{"compound": "h-BN-like Ga0.75Sc0.25N with 4.17% Gd substitution on the cation sublattice, layers constrained to be planar", "system": "unstressed, disorder represented by a single Ga34Sc12Gd2N48 quasirandom cell", "method": "PBEsol", "remark": "not checked against measurements", "a-axis length [angstrom]": 3.448, "c-axis lattice parameter [angstrom]": 4.593}
{"compound": "amorphous Si3N4 with 4.3 NH2 and 4.3 NH per nm²", "system": "reaction N-H* + SiH(NMe2)3 → N-Si(NMe2)3* + H2 (SiH(NMe2)3 = tris(dimethylamino)silane), 1.16 nm² cell, gas at 10 Pa", "method": "transition-state theory on optB88-vdW//r2SCAN+rVV10", "remark": "r2SCAN+rVV10 missed its lab check on sticking probabilities; its edge-sharing tetrahedra may be unusually reactive; one patch of a glass that a learned potential made; the adsorbed and transition states count from slightly different forms of the surface; the slab has a lower form; with estimated vibrations", "log10 of the first-order rate constant for reaction of the adsorbed species, in s⁻¹, at 250 °C": -5.8}
{"compound": "the reaction NH* → H* + N* on Rh(111) precovered with 6.0 NH per nm²", "system": "1.01 nm² cell", "method": "harmonic transition-state theory on r2SCAN+rVV10//rev-vdW-DF2", "remark": "the same calculation in rev-vdW-DF2 missed its lab check on clean surfaces' barriers; the layer rearranges into a higher form than its reference, and a lower one may exist; the slab's lower magnetic state isn't used", "base-10 logarithm of the forward reaction rate constant in s⁻¹ at 200 °C": 2.1, "base-10 logarithm of the forward reaction rate constant in s⁻¹ at 300 °C": 4.1, "base-10 logarithm of the forward reaction rate constant in s⁻¹ at 400 °C": 5.5, "300 °C reverse rate constant per site at unit coverages, log10(k/s⁻¹)": 3.1}
{"compound": "one N atom replacing one O atom in amorphous In-Ga-Zn oxide (In:Ga:Zn atomic ratio 1:1:2)", "system": "q = -1, nitride configuration, d(N–Ga) = 1.85 Å, d(N–Zn) = 1.87, 1.92, 1.94 Å", "method": "r2SCAN", "remark": "a learned potential made the glass", "wavenumber of the highest harmonic normal mode of the defect in a frozen host [cm⁻¹]": 694, "Bader effective charge of that N [e]": -1.56}
{"compound": "SiO2(101) surface (α-cristobalite) bearing 4.9 OH/nm² as single silanols", "system": "reaction Hf-O-H* + LaCp3 → Hf-O-La(C5H5)2* + CpH (next cycle's ligand exchange; following O-H* + HfCl4 → O-HfCl3* + HCl and then O-HfCl3* + H2O → O-HfCl2(OH)* + HCl and then O-HfCl2(OH)* + H2O → O-HfCl(OH)2* + HCl and then O-HfCl(OH)2* + H2O → O-Hf(OH)3* + HCl; the grafted Hf is bonded to one O and one OH of the surface), 1.63 nm² supercell", "method": "transition-state theory on HSE06-D3(BJ)//r2SCAN+rVV10", "remark": "r2SCAN+rVV10 missed its lab check on barriers; the products lie above the transition state", "log10 of the rate constant in s⁻¹ from the adsorbed state at 100 °C": 3.3, "log10 of the rate constant in s⁻¹ from the adsorbed state at 200 °C": 5.2, "log10 of the rate constant in s⁻¹ from the adsorbed state at 300 °C": 6.5, "log10 of the rate constant in s⁻¹ from the adsorbed state at 400 °C": 7.4}
{"compound": "Ti2AlC", "space_group": "P63/mmc", "system": "vacancy-assisted Co migration, substitutional on the Al site, paired with V_Al", "method": "PBEsol on r2SCAN geometries", "remark": "not checked against measurements; a lower path may be missing; activation energies built on it missed their lab check", "migration barrier within the (001) plane [eV]": 0.93, "highest saddle-point energy for solute jumps, relative to the most stable solute–vacancy pair [eV]": 0.42}
{"compound": "bare Mo(110)", "system": "Si atom (in F3Si; bonded to 3 F, and to Mo of the surface) of reacted SiF4 (split into F3Si (on Mo) and F (on Mo)), coverage 0.89 per nm²", "method": "r2SCAN ΔSCF on r2SCAN+rVV10 geometries", "remark": "not checked against measurements; other products may be lower", "Si 2p3/2 binding energy shift relative to Si bonded to 4 F in gas-phase SiF4, with the work function of the adsorbate-free surface added [eV]": -5.42, "initial-state Si 2p3/2 binding energy shift (vs. Si bound to 4 F in gaseous SiF4, work function of the adsorbate-free surface added) [eV]": -1.36, "relaxation contribution to the Si 2p3/2 chemical shift relative to Si bonded to 4 F in the free SiF4 molecule, after addition of the adsorbate-free substrate's work function [eV]": -4.06}
{"compound": "a free-standing (001) film of 6 cation layers cut from θ (C2/m) Al2O3", "system": "indexed on a 11.8 × 2.9 × 5.6 Å cell, bare", "method": "one-shot HSE06 on r2SCAN+rVV10 orbitals and geometries", "remark": "not checked against measurements; it may have no barrier to the lower form; only metastable", "surface energy (mean of both faces) [J/m²]": 2.35, "energy relative to the bulk α (corundum, R-3c) phase [meV per cation]": 463.1}
{"compound": "OH-terminated amorphous HfO2 (6.7 OH nm⁻²)", "system": "reaction O-[C6H11]* + Ru(EtCp)2 → O-Ru(EtCp)* + [C6H11]EtCp (Ru(EtCp)2 = bis(ethylcyclopentadienyl)ruthenium) at a full inhibitor layer of 3-hexyne (bound by hexyne + H* → C6H11*; 2.5 per nm²), less one molecule per cell,, surface cell area 1.19 nm²", "method": "optB88-vdW//r2SCAN+rVV10", "remark": "not checked against measurements; one patch of a glass that a learned potential made", "transition-state energy relative to the separated reactants [eV]": 2.03, "ΔEr for forming the adsorbed products from the non-interacting reactants [eV]": 1.10, "net reaction energy with reactants and products at infinite separation [eV]": 2.40}
{"compound": "Magnéli phase tetratitanium heptoxide", "method": "rev-vdW-DF2", "remark": "not checked against measurements; open d shells are described poorly without a U", "ΔGf(200 °C) from Ti(s) and O2(g, 1 bar), harmonic approximation [eV/atom]": -2.866, "ΔGf(300 °C) from Ti(s) and O2(g, 1 bar), harmonic approximation [eV/atom]": -2.807, "ΔGf(400 °C) from Ti(s) and O2(g, 1 bar), harmonic approximation [eV/atom]": -2.749}
{"compound": "Si–O hydrolysis (cluster: Si(OH)3-OSiH3, model for: SiO2, reagent and solvent: water)", "system": "1 further explicit water, in pure water, associative path", "method": "ωB97M-V/SMD//B3LYP-D4", "remark": "this method missed its lab check; the change with temperature is unreliable", "Gibbs free energy barrier at 80 °C (largest rise from the reactants or any preceding minimum) [kJ mol⁻¹]": 122.5, "common logarithm of the transition-state theory (TST) rate per bond per second in pure water at 80 °C": -5.2, "Gibbs free energy barrier at 160 °C (largest rise from the reactants or any preceding minimum) [kJ mol⁻¹]": 136.9, "common logarithm of the transition-state theory (TST) rate per bond per second in pure water at 160 °C": -3.6}
{"compound": "gas-phase dissociative ionization e⁻ + AlMe2(SH) → AlMe2⁺ + SH + 2 e⁻", "method": "PBE0-D3(BJ)//ωB97X-D3(BJ)", "remark": "not checked against measurements", "thermochemical threshold at 0 K [eV]": 10.29}
{"compound": "clean Cu(111) surface", "system": "HfCl4 adsorbed on a full inhibitor layer of trichloro(propyl)silane (bound by Si(nPr)Cl3 → SiC3H7Cl2* + Cl*; 2.0 per nm²), surface cell area 1.48 nm²", "method": "transition-state theory on optB88-vdW//r2SCAN+rVV10", "remark": "not checked against measurements; the adsorbed precursor has a lower state, perhaps behind a barrier; with estimated vibrations", "log10[k_des,mol (s⁻¹)] at 150 °C": 10.9, "log10[k_des,mol (s⁻¹)] at 250 °C": 12.0, "log10[k_des,mol (s⁻¹)] at 350 °C": 12.7}
{"compound": "reaction O2* → 2 O* on Al-terminated RuAl(100) precovered with 16.7 O per nm²", "system": "supercell area of 1.07 nm²", "method": "harmonic transition-state theory on optB88-vdW//rev-vdW-DF2", "remark": "the same calculation in rev-vdW-DF2 missed its lab check on clean surfaces' barriers; the surface itself rearranges; the layer rearranges into a lower form than its reference; the layer has a lower arrangement that the search missed; the barrier may be too high, as the path starts above the reactants' lowest state; counts from the reactant's rearranged layer; the top may be too high, as its layer is in a higher form than the reactant's; no saddle was found on the path", "300 °C reverse rate constant per site at unit coverages, log10(k/s⁻¹)": -59.6}
{"compound": "Co interstitial in a-Si2N2O", "system": "+1 charge state, average over supercells", "method": "r2SCAN", "remark": "a learned potential made the glass", "Bader atomic charge of Co at the TS of the hop [e]": 0.75, "total magnetic moment at the transition state of migration [μ_B]": 2, "Co nearest-neighbor distance at the top of the migration barrier [angstrom]": 2.04, "network deformation energy of the glass in the activated state of the diffusion hop [eV]": 0.75}
{"compound": "titanium aluminide (TiAl)", "space_group": "P4/mmm", "system": "randomly distributed Ti vacancies, 12% of Ti sites, equivalent to 5.9 per 100 total lattice sites", "method": "PBEsol", "remark": "a cell changed shape, which a film might not allow", "typical nearest-neighbour Ti–Ti separation [angstrom]": 2.79, "typical shortest Ti–Al distance for each Ti atom [angstrom]": 2.77, "typical nearest-neighbour Al–Al separation [angstrom]": 2.78}
{"compound": "loss of one H atom from adsorbed CH3CH2CH2 to the surface, forming CH3CH2CH* and H*, on Si-terminated MoSi2(112) in the tetragonal phase", "method": "harmonic transition-state theory on optB88-vdW//rev-vdW-DF2", "remark": "the same calculation in rev-vdW-DF2 missed its lab check on barriers; the barrier may be too low, as DFT didn't follow the whole path", "base-10 logarithm of the forward reaction rate constant in s⁻¹ at 200 °C": -1.9, "base-10 logarithm of the forward reaction rate constant in s⁻¹ at 300 °C": 0.7, "base-10 logarithm of the forward reaction rate constant in s⁻¹ at 400 °C": 2.5, "300 °C reverse rate constant per site at unit coverages, log10(k/s⁻¹)": 3.6}
{"compound": "Dy-substituted polar orthorhombic ZrO2 with Dy on 6.25% of cation sites and 1.56% of the O sites vacant to compensate it", "system": "unstressed, disorder represented by a single Zr30Dy2O63 quasirandom cell", "method": "HSE06", "remark": "not checked against measurements", "a-axis length [angstrom]": 5.282, "b-axis length [angstrom]": 5.075, "c-axis lattice parameter [angstrom]": 5.113}
{"compound": "SnH⁺ + F + 2e⁻ channel in electron ionization of gaseous SnHF", "method": "CCSD(T)//ωB97X-D3(BJ)", "remark": "not checked against measurements", "thermochemical threshold at 0 K [eV]": 12.25}
{"compound": "rocksalt-structured AlN with 12.5% of its cation sites taken by Mg and 12.5% by Hf", "system": "unstressed, disorder represented by a single Al36Mg6Hf6N48 quasirandom cell", "method": "PBEsol", "remark": "not checked against measurements", "a-axis length [angstrom]": 4.164}
{"compound": "amorphous form of InGaZnO4", "system": "O atom (bonded to 1 In, 2 Ga and 1 Zn; 3.50 Å from the defect) at interstitial H (charge +1; as a hydroxyl; nearest metals Zn at 2.2 Å, Zn at 2.4 Å, Zn at 2.7 Å, In at 2.7 Å and In at 2.9 Å)", "method": "r2SCAN", "remark": "such values missed their lab check; a learned potential made the glass; the sign means little, as η is near 1", "oxygen-17 quadrupolar coupling C_Q [MHz]": -3.61, "ηQ": 0.99}
{"compound": "hafnium disilicide (HfSi2)", "space_group": "Cmcm", "system": "Hf self-interstitial", "method": "r2SCAN", "remark": "another form may be the real one", "ΔV_rel, 216-site supercell [Å³]": 28.3, "d_min(defect–Si) [angstrom]": 2.62, "Bader charge of the Hf defect atom [e]": 0.90}
{"compound": "incoming C atom adsorbed on Ru(0001) with 9.8 O per nm² already on the surface", "system": "supercell area of 1.02 nm²", "method": "rev-vdW-DF2", "net adsorbate charge (Bader partitioning of the electron density) [e]": -0.48, "ΔΦ (after minus before adsorption) [eV]": 0.10, "highest harmonic vibrational frequency of the adsorbate [cm⁻¹]": 671}
{"compound": "CF3⁺ + CH2F dissociation channel of isolated CH2FCF3⁺", "system": "parent molecule: 1,1,1,2-tetrafluoroethane", "method": "ωB97M-V//ωB97X-D3(BJ)", "remark": "not checked against measurements", "dissociation energy D_0 [eV]": 1.19}
{"compound": "antiparallel bilayer of WSi2N4 in AbBcBbA CbBaBbC stacking", "system": "stacking listed bottom to top, anions in uppercase", "method": "LDA", "remark": "not checked against measurements", "Ev vs. top-surface vacuum level [eV]": -5.313, "EC − E_vac,top [eV]": -3.336}
{"compound": "cuprite cuprous oxide", "system": "Na incorporated on the Cu sublattice, charge 0, atom: O with 3 Cu at 1.81 Å and 1 Na at 2.10 Å, 2.1 Å from the defect", "method": "PBEsol ΔSCF on r2SCAN geometries", "remark": "such values missed their lab check", "ΔBE(O 1s) vs. defect-free bulk [eV]": -0.83}
{"compound": "interstitial H near the Si0.5Ge0.5/Si(001) interface, with the Si0.5Ge0.5 pseudomorphic", "system": "0.0 Å into the Si from interface 1, bonded to 1 Ge + 1 Si at charge +1, bonded to 1 Si at charge -1", "method": "TASK", "remark": "one site in one model; one charge is only metastable; the same calculation in HSE06 missed its lab check", "ε(0/-1) − E_VBM, Si0.5Ge0.5 [eV]": -0.05}
{"compound": "SbO⁺ + F + 2e⁻ channel in electron ionization of gaseous SbOF", "method": "B2GP-PLYP-D3(BJ)//ωB97X-D3(BJ)", "remark": "not checked against measurements", "thermochemical threshold at 0 K [eV]": 12.58}
{"compound": "γ-molybdenum monocarbide", "space_group": "P-6m2", "method": "r2SCAN+rVV10//rev-vdW-DF2", "remark": "not checked against measurements", "enthalpy of formation at 298 K (harmonic approximation) [eV/atom]": -0.214}
{"compound": "C15 Al2Ca", "method": "HSE06", "remark": "not checked against measurements", "spin-summed Fermi surface area [Å⁻²]": 26.7, "vF (Fermi-surface average) [×10⁵ m/s]": 9.80, "N(EF) [states/(eV atom)]": 0.367}
{"compound": "SnF4 (001) surface", "system": "reaction Sn* + F* + CH3OH(g) → Sn(OCH3)* + HF(g) at a top Sn atom (originally bonded to 6 F), 1.65 nm² supercell", "method": "r2SCAN+rVV10", "remark": "not checked against measurements", "ΔE of ligand uptake [eV]": 0.06}
{"compound": "indium zinc oxide (amorphous, 1 In per 2 Zn)", "system": "In atom (neighbours O at 2.05, 2.13, 2.15, 2.15 and 2.20 Å; nearest metal Zn at 2.93 Å; 3.23 Å from the defect) at an O vacancy holding two H (charge +1; as two H on metals; the missing O was bonded to 1 In and 3 Zn; nearest metals Zn at 1.7 Å, In at 1.9 Å, Zn at 2.2 Å, Zn at 2.7 Å and In at 3.2 Å)", "method": "LAK on r2SCAN geometries", "remark": "a learned potential made the glass; the isotropic part lacks core polarization; this form is never the stable one in HSE06", "a_iso(¹¹⁵In) [MHz]": -27.2, "principal hyperfine parameter Aii of ¹¹⁵In (smallest in magnitude) [MHz]": -25.5, "principal ¹¹⁵In hyperfine coupling constant of intermediate magnitude [MHz]": -27.6, "¹¹⁵In hyperfine coupling tensor principal component (largest in magnitude) [MHz]": -28.5}